the gas-phase protolysis Mo((CH3)3CN)2(N(CH3)2)2 + CH3CH(CH3)OH → Mo(CH3CH(CH3)O)((CH3)3CN)2(N(CH3)2) + HN(CH3)2 was studied in ωB97M-V//ωB97X-D3(BJ), where its Eckart tunneling correction factor for the highest transition state at 100 °C equals 1.1, its Eckart tunneling correction factor for the highest transition state at 200 °C equals 1.1, its Eckart tunneling correction factor for the highest transition state at 300 °C equals 1 and its Eckart tunneling correction factor for the highest transition state at 400 °C equals 1.